* GaN, H_i defect, charge 0, spin 1/2, about C3v symmetry, nucleus: Ga with 4 N at 1.94 to 1.95 Å, 4.06 Å from the atom with the most spin, mean of 3 alike: DD-PBE0 on HSE06 geometries (remark: this charge is never the stable one; the isotropic part lacks core polarization) gallium-69 contact hyperfine constant 82.6 MHz, anisotropic part (A∥ − a_iso)/2 of the ⁶⁹Ga hyperfine interaction 6.91 MHz